First-principles data

Compound  Space group  Theory  Remark  net spin moment [μB per atom]
Rb2BaO2  P-3m1  r2SCAN+rVV10  -  0.00
Sc2Ti3Si4  Pnma  r2SCAN  the magnetic order is undecided  0.13
GdFeSc30Te16S32  Pmm2  r2SCAN+rVV10  the magnetic order is undecided  0.15
LuSc22MoSe24S24  P1  HSEsol  the magnetic order is undecided  0.04
Ru7Nb3O20  P2/c  r2SCAN  the magnetic order is undecided  0.06
Y2SiO4S  Pbcm  r2SCAN  -  0.00
α-GeSe  Pnma  HSE06+D3  -  0.00
GdCuGe24Si32BP5  P1  r2SCAN  the magnetic order is undecided  0.11
Ag6SiO4(SO4)  I41/amd  r2SCAN  -  0.00
KSbTe2  R-3m  r2SCAN  -  0.00
TlBO2  P41  r2SCAN  -  0.00
Pa3C2As  P63/mmc  r2SCAN  -  0.00
TiTa2WP4  Pmm2  r2SCAN  -  0.00
La23Pt7Cd4  P63mc  r2SCAN  the magnetic order is undecided  0.00
Nb7C6  C2/m  r2SCAN  -  0.00
K2Sc4S5  P-3m1  r2SCAN+rVV10  -  0.00
RbAlTe2  I-42d  HSE06+D3  -  0.00
YB3O6  P-1  r2SCAN+rVV10  -  0.00
CoZr4(AsO4)6  P-1  r2SCAN+U  the magnetic order is undecided  0.09
Mg4Co2TiO8  I4/mmm  r2SCAN  -  0.00
Y4ON  P21/m  revTPSS  -  0.00
Hf3HgB4Bi  P3m1  r2SCAN  -  0.00
Sn4B2O11  P2/c  r2SCAN  -  0.00
Bi4AuMo2ReO16  P2  r2SCAN  -  0.00